First-principles data

CdSnF6 (space group P42/n) | r²SCAN+rVV10 | self-trapping energy EST of a hole 1.38 eV | separation between the STH level and the top of the valence band 3.61 eV
cesium hexafluorovanadate(V) (CsVF₆) (space group No. 148) | r²SCAN | self-trapping energy EST of a hole 1.78 eV | separation between the STH level and the top of the valence band 3.75 eV | self-trapped hole (STH) migration energy 0.33 eV
SnKOF₃ (space group No. 62) | r²SCAN | self-trapping energy EST of a hole 1.40 eV | separation between the STH level and the top of the valence band 3.20 eV
alpha-Mg2P2O7 (space group P21/c) | r²SCAN | self-trapping energy EST of a hole 0.96 eV | separation between the STH level and the top of the valence band 2.43 eV | STH level depth on oxygen 2.43 eV